Calculated properties

DFT-r2SCAN gives a S–In defect pair (S_{O}–In_{Hf}) in monoclinic hafnium oxide (charge +1, on the O site with 3 Hf at 2.04 to 2.14 Å, atom: O with 1 S at 1.71 Å, 2 Hf at 2.13 to 2.19 Å and 1 In at 2.47 Å, 1.7 Å from the defect) a ground-state q_Bader(O) of -1.17 e and a change in O Bader charge relative to the perfect crystal of 0.12 e. r2SCAN on r2SCAN+rVV10 geometries gives a surface O atom (bonded to Si, and to In of the adsorbate; 0.4 Å below the adsorbate-free surface's top heavy atom) beside the adsorbed product of the step O-InCl2* + Sb(SiMe3)3 → O-InCl(Sb(SiMe3)2)* + SiMe3Cl (earlier: InCl3 monomer binds at O-H and loses Cl as HCl) on α-cristobalite SiO2(101) with 4.9 single silanols per nm² (coverage 0.61 per nm²) (remark: the product may have lower forms; less sure, as electrons probably drifted into a level that the hole pulls down) a Bader charge of O with the core hole (hole charge included) of -0.85 e. r2SCAN on r2SCAN+rVV10 geometries gives a surface O atom (bonded to H and 2 La; donating an H bond to S; 0.1 Å below the adsorbate-free surface's top heavy atom; one of 2 alike) beside reacted H2S (split into SH (on La) and H (on O)) on hydroxylated hexagonal La2O3(0001), with 10.0 OH per nm² (coverage 0.83 per nm²) (remark: one of several forms of this termination; the surface is metastable, as it has a lower form; other products may be lower) a ground-state partial charge on O from Bader analysis of -1.35 e and an initial-state O 1s CLS range over like atoms (max − min) of 0.12 eV.